Simulation summary

Task: estimate the DFT (r2SCAN) result for Nb4VS8 [P6_3/mmc].
Answer: magnetic moment 0.13 μB/atom

Task: estimate the DFT (r2SCAN) result for CdI2-type GeSe2 (on the lattice of SnSe2) (remark: doubtful).
Answer: DOS near E_F (about ±0.2 eV) 0.178 states/eV per atom